Computed values

With PET-OMAD-S (machine-learned potential), we obtain for BiCuOSe (P4/nmm) (-1.5% equibiaxial strain in (001)) a strain energy per atom of 3.472 meV per atom and a mean in-plane normal stress in the tension-positive convention of -2.264 GPa.
Calculations on Ba2IrO6 (Fm-3m) with r2SCAN meta-GGA yield a length of lattice vector a of 8.172 Å, a calculated density of 6.851 g cm⁻³ and an avg. NN distance rNN of 2.104 Å.